Crystal, Symmetry, System, Method, Result
Ni2ZrSi2, "I4/mmm, tetragonal", [001] axis strained uniaxially by -0.75%, LDA (VWN), N(E) within ~0.2 eV of EF 0.559 states/eV per atom
Sr2GeAl7, "P-4m2, tetragonal", -, mBEEF, N(E) within ~0.2 eV of EF 0.227 states/eV per atom
PdRu2Hf3, "P4/mmm, tetragonal", -, r2SCAN, N(E) within ~0.2 eV of EF 0.565 states/eV per atom
Ti3AuAl2, P4/mmm, on the lattice of Ti3CuAl2, HSE12, N(E) within ~0.2 eV of EF 0.560 states/eV per atom
CrV3Ta2, "R-3m, rhombohedral", -, AM05, N(E) within ~0.2 eV of EF 0.703 states/eV per atom
GaNiPdTi, "F-43m, cubic", -, PBEsol, N(E) within ~0.2 eV of EF 0.830 states/eV per atom; mean magnitude of the group velocity on the Fermi surface 2.805 10⁵ m/s; isotropic shear modulus μ (Hill approximation) 30.37 GPa; isotropic Young's modulus in the Voigt–Reuss–Hill (VRH) scheme 86.25 GPa; c11 188.6 GPa; c12 175.8 GPa
Mo5Ta, "Cmmm, orthorhombic", "ε_biax = +2% in the (001) plane, all other strains zero", AM05, N(E) within ~0.2 eV of EF 0.524 states/eV per atom
Cs4NaNBr2, "R-3m, rhombohedral", -, vdW-DF-C09, N(E) within ~0.2 eV of EF 0.721 states/eV per atom
SrZrPd2, P4/mmm, -0.5% biaxial strain in the (001) plane, HSE06, N(E) within ~0.2 eV of EF 0.545 states/eV per atom; mean magnitude of the group velocity on the Fermi surface 4.710 10⁵ m/s; elastic strain energy 0.611 meV atom⁻¹; mean biaxial stress (tension positive) -0.849 GPa
PtSrBaSi, "R3m, rhombohedral", in the BaSrPtGe lattice, r2SCAN, "N(E) within ~0.2 eV of EF 0.651 states/eV per atom; mean magnitude of the group velocity on the Fermi surface 3.001 10⁵ m/s; direction-averaged Drude plasma frequency 2.433 eV; basal-plane Drude plasma energy ħω_p 2.956 eV; direction-averaged resistivity scaling figure of merit (ρ0λ) 42.52 10⁻¹⁶ Ω m²; bulk resistivity × MFP, basal plane 29.63 10⁻¹⁶ Ω m²"
V3CrRu4, Im-3m, -, r2SCAN, N(E) within ~0.2 eV of EF 0.808 states/eV per atom; DOS spin polarization near EF 65.49 %; highest spin magnetic moment among all atomic sites 2.967 Bohr magnetons
NaK3N4Br2, "Cm, monoclinic", -, r²SCAN+SOC, N(E) within ~0.2 eV of EF 0.549 states/eV per atom